Simulation summary

Compound & Symmetry & System & Method & Remark & Result \\
\hline
Ag3AsSe4 & Pmn2_1 & gap: HSE06, wavelength: 589, thickness: 500 & r2SCAN with independent particles and HSE06's gap & - & spread of the onset of absorption between polarisations 0.41 eV; absorption coefficient at 589 nm 21.49 per μm; limiting solar efficiency of a film 500 nm thick 26.7 %; electronic permittivity by independent particles 9.53 \\
Hf3Tl & I4/mmm & (001) surface plane & r²SCAN & - & surface energy 1.73 J/m2 \\
ordered In0.5Al0.5O & R-3m & Ni_i center & PBEsol & may include the filling of a band & binding energy of one added Ni atom -2.16 eV \\
SrIn2Bi2 & P63/mmc & - & PBEsol & - & volume 35.3 Å³/atom \\
Ag2SnTe2S & Cmc2_1 & Ag_i center & a hydrogen-like model (on r2SCAN+rVV10's band mass) & a hydrogen-like estimate & defect's donor level, below the conduction-band bottom 0.01 eV; defect's deepest level, from the nearer band edge 0.01 eV \\
Ti3CuO & Cmcm & (010) surface plane & r2SCAN+rVV10 & - & work function 3.88 eV \\
Ag2In2GeSe6 & Cc & (010) surface plane & r²SCAN & perhaps lowered by a distortion & surface energy 0.39 J/m2 \\
Zr2MnFe3 & P6_3/mmc & (10-12) surface plane & r²SCAN & - & work function 3.48 eV \\
KBi5Nb4O18 & Cm & - & r²SCAN & - & density 7.42 g/cm³; energy above competing phases 3 meV/atom; cohesive energy 5.39 eV/atom \\
CaY2S4 & Pnma & - & r²SCAN & - & depth of the self-trapped hole's level 0.58 eV; hole self-trapping energy 0.02 eV \\
GaTi3N2 & P6_3/mmc & Cl_i center & r²SCAN & - & binding energy of one added Cl atom -2.65 eV; volume that one added Cl atom takes up 17.4 Å³; change of the cell's net moment with one Cl atom added 0.00 μB \\
Ti3GaN & Cmcm & - & r²SCAN & - & volume 13.5 Å³/atom \\